First-principles data

compound, space group, theory, DOS near EF (about ±0.4 eV) [states/eV per atom]
WTiMo2S8, "P3m1, #156", rVV10, 0.165